DFT results

melt-quenched amorphous InGaZnO4 (quench rate 3 K/ps), Zn atom (neighbours O at 1.95, 2.00, 2.02 and 2.12 Å; nearest metal Zn at 2.80 Å; 1.88 Å from the defect) at an O vacancy (charge +1; the missing O was bonded to 1 In, 1 Ga and 2 Zn; nearest metals Ga at 1.8 Å, Zn at 1.9 Å, In at 2.5 Å, Zn at 2.8 Å and Ga at 3.6 Å) by LAK on r²SCAN geometries (remark: a learned potential made the glass; it may ionize in a larger cell; this form is never the stable one in HSE06) → Ns↑ − Ns↓ in the atom's PAW sphere 0.008 electrons, atomic p spin population (PAW sphere) 0.007 electrons, d component of the site-projected spin magnetisation (PAW sphere) 0.011 electrons
amorphous GaZnO_x (Ga/Zn = 1/1), Zn atom (neighbours O at 1.91, 1.96, 1.99 and 2.17 Å; nearest metal Ga at 2.85 Å; 4.55 Å from the defect) at an O vacancy (charge +1; the missing O was bonded to 2 Ga and 1 Zn; nearest metals Ga at 1.8 Å, Zn at 2.5 Å, Ga at 2.7 Å, Zn at 3.6 Å and Ga at 3.7 Å) by r2SCAN (remark: a learned potential made the glass; this form is never the stable one in HSE06) → Ns↑ − Ns↓ in the atom's PAW sphere 0.003 electrons, atomic p spin population (PAW sphere) 0.002 electrons, d component of the site-projected spin magnetisation (PAW sphere) 0.000 electrons